DFT results

Formula & Space group & Method & Energy change from FM to the most stable non-FM ordering [meV per magnetic atom] \\
\hline
rhombohedral Ca2FeO6Ta & R3 & r²SCAN+U & -16 \\